Formula  Theory  Ru phonon band center [cm⁻¹]  O phonon band center [cm⁻¹]
pyrite-type RuO2  DFT-r2SCAN  256  509